First-principles data

With PBE+D3(BJ), we obtain for 2H-vanadium(IV) sulfide an atomic volume of 16.5 Å³/atom.

With DFT (PBEsol), we obtain for Cu2Ti3CrS8 (space group R-3m) an atomic volume of 17.0 Å³/atom.

Calculations on ordered Si0.5Ge0.5 (space group #166) with DFT (PBEsol) yield an atomic volume of 21.4 Å³/atom.

Calculations on W2MoN3 (space group #1) with PET-OMat-S (machine-learned potential) yield an atomic volume of 10.3 Å³/atom.

Calculations on Y3AlN4 (space group #166) with PET-OMat-S+D3(BJ) (machine-learned potential) yield an atomic volume of 12.8 Å³/atom.

Calculations on Ga8Te2Se3S3 (space group #156) with PBE+D3(BJ) yield an atomic volume of 24.7 Å³/atom.

Calculations on ZrTiO4 (space group Pmmm) with SevenNet-0 (machine-learned potential) yield an atomic volume of 12.1 Å³/atom.

With DFT (PBE), we obtain for HfNb2Zr3C3N3 (space group #157) an atomic volume of 12.0 Å³/atom.